Calculated properties

Q: What does HSE06@PBE give for a sheet of Ga2SeS (remark: doubtful)?
A: The valence band maximum below the vacuum level is 6.40 eV.

Q: What does LDA give for a sheet of MoSe2 (fixed MoS2 cell)?
A: The valence band maximum below the vacuum level is 5.41 eV.

Task: estimate the r2SCAN result for a sheet of PbI2.
Answer: valence band maximum below the vacuum level 6.69 eV

Task: estimate the r2SCAN result for a sheet of ordered W0.5Mo0.5O3 (in-plane strain: -2%, biaxial) (remark: doubtful).
Answer: valence band maximum below the vacuum level 8.89 eV

Task: estimate the PBE+D3(BJ) result for a sheet of HfS2.
Answer: valence band maximum below the vacuum level 6.34 eV

Q: What does LDA give for a sheet of As2Se3?
A: The valence band maximum below the vacuum level is 5.28 eV.

Task: estimate the HSE06@PBE result for a sheet of Sn3ZnO4 (remark: doubtful).
Answer: valence band maximum below the vacuum level 6.00 eV

Task: estimate the rev-vdW-DF2 result for a sheet of InGaTe2.
Answer: valence band maximum below the vacuum level 5.40 eV